First-principles data

We ran r²SCAN+SOC on a neutral Pt-on-Pd antisite in monoclinic PtPdIn in C2/m (36-atom supercell) and found that its density of states within about 0.4 eV of the Fermi level is 0.360 states/eV per atom.
When a neutral Zn vacancy in YSc2Zn in P4/mmm (32-atom cell) is calculated with GGA-PBEsol, the density of states within about 0.4 eV of the Fermi level is 1.346 states/eV per atom.
We ran HSE06 hybrid DFT on a Se atom occupying an O lattice site (next to 1 Ir) in tetragonal Ba2IrO4 in I4/mmm (1/20 substitution) and found that its density of states within about 0.4 eV of the Fermi level is 0.265 states/eV per atom.
We ran GGA-PBEsol on an Ir atom occupying a Ga lattice site in Ti2GaC MAX phase in P63/mmc (1/8 substitution) and found that its density of states within about 0.4 eV of the Fermi level is 0.498 states/eV per atom.
When a Zr atom occupying a Sc lattice site (site 2 of 2) in hexagonal LaYSc6 in P-6m2 (5.56% Zr substitution) is calculated with DFT-LDA, the density of states within about 0.4 eV of the Fermi level is 1.714 states/eV per atom.
When S substituting for N (site 1 of 5) in Hf4Cr3C2N5 in R3m (20% S) is calculated with r2SCAN meta-GGA, the density of states within about 0.4 eV of the Fermi level is 0.399 states/eV per atom, the spin polarisation near the Fermi level is 31.81 %, the net spin moment of the cell is 7.724 μB and the largest spin moment on one atom is 2.602 μB.
We ran DFT-LDA on a Bi atom occupying a Mo lattice site in A15 Mo3Ir (1/24 substitution) and found that its density of states within about 0.4 eV of the Fermi level is 1.048 states/eV per atom.
When a Se atom occupying a Te lattice site in monoclinic Sc4CuTe in P21/m (1/4 substitution) is calculated with r²SCAN+SOC, the density of states within about 0.4 eV of the Fermi level is 0.948 states/eV per atom.
When NiAu2Sb6 in P-31m is calculated with r2SCAN meta-GGA, the density of states within about 0.4 eV of the Fermi level is 0.412 states/eV per atom.
We ran GGA-PBEsol on a Mo atom occupying a Mn lattice site (14-fold site) in tetragonal LaMn12 in I4/mmm (4.17% Mo substitution) (remark: doubtful) and found that its density of states within about 0.4 eV of the Fermi level is 1.336 states/eV per atom, its spin polarisation near the Fermi level is -2.89 %, its net spin moment of the cell is 6.149 μB and its largest spin moment on one atom is 1.373 μB.
We ran rVV10 on Cl substituting for S (site 3 of 6) in TiSn3S6Te2 in P3m1 (1 in 24) (remark: doubtful) and found that its density of states within about 0.4 eV of the Fermi level is 0.399 states/eV per atom.
We ran HSEsol on orthorhombic ZrRhGa in Amm2 and found that its density of states within about 0.4 eV of the Fermi level is 0.487 states/eV per atom.